First-principles data

| Crystal | Space group | System | Method | Remark | Result |
|---|---|---|---|---|---|
| an O vacancy with added H near the interface of monoclinic HfO2(001) on amorphous SiO2 | - | 2.0 Å into the amorphous SiO2 from interface 1 | r2SCAN meta-GGA | one site in one model; a nearby site is lower; a lower state of another sort isn't counted; includes a wider rearrangement of the stack; not checked against measurements | hydrogen binding energy (positive when bound, relative to the free atom) for a charge-conserving reaction at q = 0 2.05 eV; binding energy (positive if bound) relative to a free H atom (Fermi level at the CBM of monoclinic HfO2) 3.64 eV |
| hydroxylated α-cristobalite SiO2(101) (single silanols, 4.9 OH/nm²) | - | band of the torsion of OH2 bonded to La (mixed with the rock of OH2 bonded to La; one mode per cell) at the reacting site after the step La-O-H* + Hf(NMe2)4 → La-O-Hf(NMe2)3* + HNMe2 (earlier: LaCp3 binds at O-H and loses Cp as CpH, then H2O replaces the grafted group's Cp with OH, releasing CpH (twice)), 1.6 nm² supercell | rev-vdW-DF2 | such values missed their lab check in r2SCAN+rVV10; other bonds also changed, which the equation doesn't show; the product may have lower forms | band position (harmonic approximation) 503 cm-1 |
| gaseous Cr(CO)5(CNMe) | - | name: pentacarbonyl(methyl isocyanide)chromium | binary-encounter-Bethe (BEB) theory on Hartree-Fock orbitals with an ωB97M-V threshold | not checked against measurements; its ionization threshold is unsure | electron-impact total ionization cross section (TICS) at 50 eV 19.4 Å²; electron-impact total ionization cross section (TICS) at 70 eV 21.8 Å²; electron-impact total ionization cross section (TICS) at 100 eV 22.4 Å²; electron-impact total ionization cross section (TICS) at 200 eV 19.3 Å²; electron-impact total ionization cross section (TICS) at 500 eV 12.1 Å²; electron-impact total ionization cross section (TICS) at 1000 eV 7.58 Å² |
| Sn_6 cluster on bare TiSi2(001) with the C54 (Strukturbericht) structure | - | unreacted with the surface | RPBE | the same calculation in r2SCAN+rVV10 missed its lab check; the thin slab distorts; the surface is metastable, as it has a lower form | flat-lying to heaped or upright conversion energy 0.74 eV |
| HfC | Fm-3m | dissolved W, rich limits set by the pure elements or spontaneous vacancies, ignoring other compounds | r2SCAN meta-GGA | not checked against measurements | equilibrium Ea for interstitial diffusion from the ground-state site, Hf-rich 10.07 eV; equilibrium Ea for interstitial diffusion from the ground-state site, C-rich 11.52 eV |
| GaEt3 adsorbed on fluorinated monoclinic ZrO2(-111), with 18.0 F per nm² | - | molecular adsorbate, areal density 0.75 nm⁻² | r²SCAN+rVV10 | not checked against measurements; the surface is metastable, as it has a lower form | adsorption energy E_ads (negative = exothermic) -0.77 eV |
| defect complex of C_O and H near the interface of amorphous Al2O3 on amorphous InGaZnO4 | - | z = 2.8 Å into amorphous InGaZnO4, with z = 0 at interface 1 | HSE06 hybrid DFT | one site in one model; its depth differs with its charge | net spin polarization N↑ − N↓ in charge state +4 1 Bohr magnetons; maximum on-site spin moment from Hirshfeld partitioning, on Ga, charge state +4 0.36 Bohr magnetons |
| 4H-SiC | - | O_C-Ga_Si, 4H polytype, charge 0, C1 symmetry, atom: the defect's O, with 2 Si and 1 Ga as neighbours | HSE06 at r²SCAN's lattice | - | highest local vibrational mode (LVM) frequency with only this atom allowed to move 583 cm-1 |
| orthorhombic Ta3N5 | - | Gd_Ta defect, 4c Wyckoff site, 6 N neighbors, mean distance 2.08 Å | r2SCAN meta-GGA | this charge state isn't settled | QTAIM charge of the Gd atom with the defect in the +2 charge state 2.06 e; QTAIM charge of the Gd atom with the defect in the +1 charge state 2.05 e; QTAIM charge of the Gd atom with the defect in the -2 charge state 1.99 e |
| bare Ge(111)-(2×2) surface with adatoms | - | reaction Al(CH3)3(g) → Al(CH3)2* + CH3* (dissociative adsorption; Al(CH3)2 goes to the Ge rest atom and CH3 to the Ge adatom) at an adatom and the nearest rest atom (bare Ge and bare Ge), surface cell area 1.66 nm² | HSE06-D3(BJ)//r²SCAN+rVV10 | r2SCAN+rVV10 missed its lab check on barriers | Ea from the adsorbed state 0.31 eV; ΔETS with reactants at infinite separation as reference -0.79 eV; barrier for the reverse reaction 0.69 eV |
| YAl3N4 | Cm, no. 8 | Bi_Y defect, ordered alloy | HSE06 hybrid DFT | - | emission FWHM at room temperature for electron capture in charge state +2 0.61 eV |
| amorphous InGaZnO4 with surface OH, after rearrangement | - | recoil ejection of OH from the surface, whole OH group kicked along the outward surface normal, 2 O–Zn bonds to the surface, group's O atom 0.61 Å below the topmost atom, 1.16 nm² cell, 0 K | RPBE on r²SCAN geometries | not checked against measurements; a learned potential made the glass | ΔE for removal of neutral OH to infinity (all atoms frozen) 4.27 eV |
| C-type Sc2O3 | - | Mg_Sc-Mg_Sc, charge 0, on the Sc site with 6 O at 2.08 to 2.16 Å and the Sc site with 6 O at 2.12 Å, atom: Mg with 6 O at 2.04 to 2.10 Å, part of the defect | HSE06 ΔSCF on r²SCAN geometries | such values missed their lab check, which had only other elements; the frozen core may make Mg's shifts 10 to 20% too large | ΔEB(Mg 2p) relative to Mg_Sc (q = -1) 0.27 eV |
| amorphous In-Ga-Zn oxide (In:Ga:Zn = 1:1:2) | - | Ga atom (with a share of the trapped electrons; neighbours O at 1.87, 1.90 and 1.90 Å; nearest metal Zn at 2.42 Å; 1.63 Å from the defect) at an O vacancy with one H 3.4 Å away (charge -1; as H on metal; the missing O was bonded to 1 Ga and 3 Zn; the metals nearest to the vacant site are Zn at 1.5 Å, Ga at 1.6 Å, Zn at 2.8 Å, Zn at 3.3 Å and Zn at 3.4 Å) | r2SCAN meta-GGA | a learned potential made the glass; metals trap two of the electrons, and in HSE06 such forms are almost never as stable as charge +1 | s-electron gain inside the atomic sphere vs. the same atom with no defect 0.10 |
| a Si vacancy near the interface of SiO2 on Si0.75Ge0.25(110) strained to Si | - | 0.8 Å into the Si0.75Ge0.25 from interface 1, at a site bonded to 1 O + 3 Si | TASK | one site in one model; one charge is only metastable; includes a wider rearrangement of the stack; a charge may be bound only by the small cell; the same calculation in HSE06 missed its lab check | defect transition level (+1/0) above EV of Si0.75Ge0.25 -0.35 eV |
| zinc-blende ZnS | F-43m | Au on Zn's site, in its lowest form at each charge | HSE06 hybrid DFT | the spin is unsure; not checked against measurements | minimum eigenvalue of the elastic dipole tensor P(q = +1), electron chemical potential at the VBM (positive for a defect that expands the host) 1.4 eV; median eigenvalue of Pij for q = +1 and EF = Ev (positive = lattice expansion) 1.9 eV; most positive principal value of the elastic dipole tensor for charge state +1, Fermi level pinned at the VBM (positive for an expansive defect) 7.2 eV |
| OSG (SiCOH) with one methyl group per Si atom (modeled as Si22C22O33H66) | - | one Kr atom, at the bottleneck in one periodic cell, closest contact 2.71 Å between Kr of the gas and H of the glass, opening centred 1.63 Å from the nearest atom of the undisturbed structure | PBE0-D3(BJ) on r²SCAN+rVV10 geometries | not checked against measurements; the glass is a bond-switching model | ETS − E_gas for permeation (TS: highest point of the easiest path through the glass, gas: free-gas reference state) 0.20 eV; diffusion barrier (highest point on the lowest-barrier path through the glass, relative to the lowest-energy site) 0.40 eV |
| bare MgO(100) | - | ordered monolayer of the phosphonic acid C6H7O3P (R-PO(OH)2 → RPO3H* + H*, R = phenyl, H* on a surface anion) | BEEF-vdW on rev-vdW-DF2 geometries | this kind of calculation missed its lab check; at one density or more, protons moved, so the layer isn't quite the equation's product; at one density or more, the molecules pull a cation off the surface, and may etch it | grafting density giving the lowest per-molecule energy (of 3.25, 3.79 and 4.55) 3.79 molecules/nm² |
| α-Ga2O3 (R-3c) containing 2.6×10²¹ cm⁻³ substitutional Ta on Ga sites (6.25% site fraction) | - | periodic neutral impurities, r2SCAN lattice of the undoped host, spin-orbit coupling neglected | HSE06 on r²SCAN geometries | this method missed its lab check; dopant states pin the Fermi level, so the carrier count is an estimate | optical mass for the same number of electrons added to the frozen bands of the undoped host 0.314 m₀; bare plasma energy for the same number of electrons in the rigid bands of the undoped host 1.01 eV |
| N(CH3)2* → CH3NCH2* + H* on the Al-terminated D0₂₃ ZrAl3(110) surface | - | - | optB88-vdW//rev-vdW-DF2 | not checked against measurements | surface reaction energy ΔE, each adsorbate in its own cell 0.95 eV |
| ZnSe | - | F_Se defect, F relaxes away from the ideal site, net defect charge +1, phonon scattering by carriers not included | r²SCAN + T-matrix and Boltzmann transport | this method missed its lab check on dopants that give free carriers; the defect's scattering is probably a little low; rough, as a distortion around the defect is nearly unstable | threshold defect concentration (10% decrease in lattice thermal conductivity κ_lat, 300 K) 5.4e+18 cm⁻³; threshold defect concentration (50% decrease in lattice thermal conductivity κ_lat, 300 K) 8.8e+19 cm⁻³ |
| gaseous B2H6 | - | name: diborane | G0W0@ωB97X-D3(BJ)//ωB97X-D3(BJ) | not checked against measurements | ionisation energy of occupied level 6, counted from the highest, degenerate levels grouped 22.0 eV |
| a-In–Ga–Zn–O with cation ratio In:Ga:Zn = 2:1:1 | - | O atom (bonded to 3 In; 2.99 Å from the defect) at an O vacancy holding two H (charge 0; as two H on metals; the missing O was bonded to 3 In; nearest metals In at 1.9 Å, In at 2.1 Å, In at 2.3 Å, In at 3.1 Å and Ga at 3.4 Å) | r2SCAN meta-GGA | such values missed their lab check; a learned potential made the glass | ¹⁷O quadrupolar coupling constant C_Q 4.08 MHz; asymmetry ηQ of the quadrupole coupling tensor 0.32 |
| alpha-WB | I41/amd, no. 141 | (001) surface orientation, [100] transport direction, no grain boundaries, purely diffuse surface scattering | r²SCAN + a Boltzmann size-effect model | not checked against measurements; its bulk resistivity comes from a calculation that missed its lab check | electrical resistivity as a 5 nm thin film at 295 K 20.1 μΩ cm; electrical resistivity as a 10 nm thin film at 295 K 16.8 μΩ cm; electrical resistivity as a 20 nm thin film at 295 K 14.9 μΩ cm |